Formula	Space group	Case	Theory	Remark	Result
AlMe2Cl adsorbed on GaN(0001), with three F for every four top Ga atoms	-	undissociated, 0.95 molecules/nm²	r²SCAN+rVV10	the slab has an unscreened polarization field; at best metastable, as a reacted form is lower in r2SCAN+rVV10; a bond of the surface opens	deformation energy of the surface 2.28 eV; adsorbate distortion energy 2.70 eV; interaction term of the adsorption energy, with adsorbate and surface in their deformed geometries -8.25 eV; E_c^nl contribution to E_ads -0.41 eV
4H-CSi	P63mc	B atom occupying a Si lattice site neighboring an interstitial O atom, 4H polytype, charge 0, spin 1/2, on the hexagonal site of Si, about C1 symmetry, nucleus: C with 4 Si at 1.87 to 1.89 Å, 2.83 Å from the atom with the most spin, mean of 2 alike	HSE06	-	carbon-13 contact hyperfine coupling 25.9 MHz; b(¹³C) (where A∥ = a + 2b) 4.48 MHz; Voronoi spin population of the atom 0.043 electrons; PAW-sphere s spin population of the atom 0.004 electrons; p-projected spin magnetization within the atom's PAW sphere 0.022 electrons
(110) surface of ZnF2	-	reaction Zn* + F* + HCOOH(g) → Zn(HCOO)* + HF(g) at a top Zn atom (originally bonded to 5 F), surface unit cell of 1.65 nm²	rev-vdW-DF2//r²SCAN+rVV10	not checked against measurements	energy change on ligand uptake -0.49 eV
gas-phase dissociative electron attachment e⁻ + TiCpH3 → TiH3⁻ + Cp	-	-	r²SCAN-D4//ωB97X-D3(BJ)	not checked against measurements	0 K thermochemical limit for the reaction 2.84 eV